{"compound": "clean Cu(111)", "system": "band of the symmetric Cu-C stretch of C bonded to three Cu and O (mixed with the motion of the slab's own bonds; skeletal bend at Cu bonded to C and 9 Cu; one mode per cell) at the reacting site after the step Mo(CO)6 → Mo(CO)5* + CO*, 0.9 nm² cell", "method": "DFT-PBEsol", "remark": "the product may have lower forms", "mean length of the stretching bonds [Å]": 2.000}
{"compound": "a-Si3N4 surface model with NH2 and NH terminations (areal densities of 4.3 and 4.3 nm⁻², respectively)", "system": "band of the Si-N stretch of NH2 bonded to Si (the lower in wavenumber of 2 such; one mode per cell) at the reacting site after the step N-H* + HfCl4 → N-HfCl3* + HCl, 1.2 nm² cell", "method": "r2SCAN+rVV10", "remark": "one small patch, and a learned potential made the glass; the product may have lower forms", "mean length of the stretching bonds [Å]": 1.729, "Cartesian force constant between the bond's two atoms (along the bond) [eV/Å²]": 19.8, "share of the named motion in the band [%]": 73}
{"compound": "α-cristobalite SiO2(101) with 4.9 single silanols per nm²", "system": "band of the C-C stretch of CH3 bonded to C (mixed with the N-C stretch of CH2 bonded to C and N; rock of CH3 bonded to C; the lower in wavenumber of 2 such; one mode per cell) at the reacting site before the step O-Hf(NEtMe)(OH)2* + H2O → O-Hf(OH)3* + HNEtMe (earlier: Hf(NEtMe)4 binds at O-H and loses NEtMe as HNEtMe, then H2O replaces the grafted group's NEtMe with OH, releasing HNEtMe (twice)), 1.6 nm² cell", "method": "DFT-PBEsol", "mean length of the stretching bonds [Å]": 1.524}
{"compound": "hydroxylated monoclinic HfO2(001), with 7.6 bridging OH per nm²", "system": "band of the antisymmetric Hf-O stretch of OH bonded to two Hf (mixed with the bend of OH bonded to two Hf; one mode per cell) at the reacting site after the step O-H* + (O)2HfCl2* → (O)3HfCl* + HCl (earlier: HfCl4 binds at O-H and loses Cl as HCl, then the grafted group loses Cl as HCl to another O-H; one surface proton had also moved), 1.1 nm² cell", "method": "r2SCAN+rVV10", "remark": "the product may have lower forms", "mean length of the stretching bonds [Å]": 2.170, "Cartesian force constant between the bond's two atoms (along the bond) [eV/Å²]": 4.4}
{"compound": "bare α-Al2O3(0001)", "system": "band of the antisymmetric Al-O stretch of O bonded to three Al and Mo (mixed with the Al-F stretch of F bonded to Al and Mo; the lower in wavenumber of 2 such; one mode per cell) at the reacting site after the step MoF6 → MoF5* + F*, 1.4 nm² cell", "method": "DFT-PBEsol", "remark": "the product may have lower forms", "mean length of the stretching bonds [Å]": 1.856}
{"compound": "amorphous InGaZnO4 with 6.9 OH per nm²", "system": "band of the Ga-O stretch of O bonded to Ga and Si (one mode per cell) at the reacting site before the step O-SiH2(NHtBu)* + H2O → O-SiH2(OH)* + tBuNH2 (earlier: SiH2(NHtBu)2 binds at O-H and loses NHtBu as tBuNH2), 1.2 nm² cell", "method": "r2SCAN+rVV10", "remark": "one small patch, and a learned potential made the glass", "mean length of the stretching bonds [Å]": 1.795, "Cartesian force constant between the bond's two atoms (along the bond) [eV/Å²]": 17.7, "share of the named motion in the band [%]": 60}
{"compound": "clean Rh(111)", "system": "band of the symmetric Rh-C stretch of CH3 bonded to three Rh (one mode per cell) at the reacting site after the step InMe3 → InMe2* + Me*, 1.0 nm² cell", "method": "DFT-PBEsol", "remark": "the product may have lower forms", "mean length of the stretching bonds [Å]": 2.195}
{"compound": "otherwise H-passivated Si(001)-(2×1) surface", "system": "band of the symmetric Si-H stretch of SiH3 bonded to Si (one mode per cell) at the reacting site after the step Si2H6(g) → SiH3* + SiH3* (at the two atoms of one dimer (bare Si and bare C)), 2.4 nm² cell", "method": "rev-vdW-DF2", "remark": "the product may have lower forms", "mean length of the stretching bonds [Å]": 1.500}
{"compound": "Ge(100)-(2×1), with one SH and one H on each dimer, and every SH on the same side of the row", "system": "band of the antisymmetric C-H stretch of CH3 bonded to N (the higher in wavenumber of 2 such; 3 modes per cell) at the reacting site after the step S-H* + Hf(NMe2)4 → S-Hf(NMe2)3* + HNMe2, 1.3 nm² cell", "method": "r2SCAN+rVV10", "remark": "the product may have lower forms", "mean length of the stretching bonds [Å]": 1.093, "Cartesian force constant between the bond's two atoms (along the bond) [eV/Å²]": 29.7}
{"compound": "hydrogen-covered (100) face of Si0.5Ge0.5 (2×1 phase, one H bound to each dimer atom)", "system": "band of the antisymmetric Hf-N stretch of N bonded to two C and Hf (mixed with the rock of CH3 bonded to C; one mode per cell) at the reacting site after the step Si-H* + Hf(NEtMe)4 → Si-Hf(NEtMe)3* + HNEtMe, 1.2 nm² cell", "method": "r2SCAN+rVV10", "remark": "one random arrangement of the alloy; the product may have lower forms", "mean length of the stretching bonds [Å]": 2.007, "Cartesian force constant between the bond's two atoms (along the bond) [eV/Å²]": 20.1, "share of the named motion in the band [%]": 33}
{"compound": "zinc-blende ZnS(110), with one H2S for each top Zn, a third of them split into SH and H", "system": "band of the Mo-O stretch of O bonded to Mo (the higher in wavenumber of 2 such; one mode per cell) at the reacting site after the step S-H* + MoO2Cl2 → S-MoO2Cl* + HCl, 1.2 nm² cell", "method": "r2SCAN+rVV10", "remark": "the product may have lower forms", "mean length of the stretching bonds [Å]": 1.684, "Cartesian force constant between the bond's two atoms (along the bond) [eV/Å²]": 49.8}
{"compound": "TiN(111) terminated by a full O layer in the next N positions, with H bound to one O in three", "system": "band of the symmetric Ti-O stretch of OH bonded to three Ti (mixed with the Ti-O stretch of O bonded to three Ti; the higher in wavenumber of 2 such; 3 modes per cell), 0.9 nm² cell", "method": "rev-vdW-DF2", "remark": "an idealized termination", "mean length of the stretching bonds [Å]": 2.133}
{"compound": "hydroxylated anatase TiO2(001), with 4.7 terminal OH per nm²", "system": "band of the O-H stretch of OH bonded to Ti (one mode per cell), 1.3 nm² cell", "method": "r2SCAN+rVV10", "remark": "the real surface's full reconstruction is left out", "mean length of the stretching bonds [Å]": 0.964, "Cartesian force constant between the bond's two atoms (along the bond) [eV/Å²]": 49.1}
{"compound": "hydroxylated (0001) surface of hexagonal La2O3 with 10.0 OH groups per square nanometer", "system": "band of the La-O stretch of OH bonded to two La and Mo (mixed with the antisymmetric La-O stretch of O bonded to three La and Mo; one mode per cell) at the reacting site after the step O-H* + MoO2Cl2 → O-MoO2Cl* + HCl, 1.2 nm² cell", "method": "rev-vdW-DF2", "remark": "one of several forms of this termination; the product may have lower forms", "mean length of the stretching bonds [Å]": 2.620}
{"compound": "clean Ru(0001)", "system": "band of the C-O stretch of O bonded to C and Ru (2 modes per cell) at the reacting site after the step W(CO)5* → W(CO)4* + CO* (earlier: W(CO)6 dissociates at its bond to CO), 1.0 nm² cell", "method": "rev-vdW-DF2", "remark": "the product may have lower forms", "mean length of the stretching bonds [Å]": 1.236}
{"compound": "clean Ir(111)", "system": "band of the antisymmetric Mo-O stretch of O bonded to Ir and Mo (one mode per cell) at the reacting site after the step MoO2Cl2 → MoO2Cl* + Cl*, 1.0 nm² cell", "method": "DFT-PBEsol", "remark": "the product may have lower forms", "mean length of the stretching bonds [Å]": 1.774}